Simulation summary

V_O defect in amorphous In-Ga-Zn oxide, In/Ga/Zn = 1/4/1 (174-atom sample no. 1, Fermi level at the conduction band minimum, against ½O2) was studied in HISS (remark: a learned potential made the glass; not checked against measurements; corrected for the glass's own relaxation; a lower path may be missing), where its lowest formation energy plus long-range migration barrier (charge +2) equals 5.37 eV.
Within HISS, V_O defect in amorphous In-Ga-Zn oxide, In/Ga/Zn = 1/1/4 (156-atom sample no. 4, Fermi level at the conduction band minimum, against ½O2) (remark: a learned potential made the glass; not checked against measurements) is found to have a lowest formation energy plus long-range migration barrier (charge +2) of 4.99 eV.